At the r2SCAN on HSE06 geometries level, niobium on the tin site adjacent to aluminum on the tin site in rutile SnO2 (P42/mnm, no. 136) (charge +1, spin 1/2, about Cs symmetry, nucleus: Sn with 6 O at 2.01 to 2.22 Å, 2.22 Å from the atom with the most spin) (remark: the isotropic part lacks core polarization) shows a Fermi contact term of the ¹¹⁹Sn hyperfine interaction of 104 MHz and an anisotropic ¹¹⁹Sn hyperfine coupling constant b (A∥ = a + 2b) of 4.60 MHz.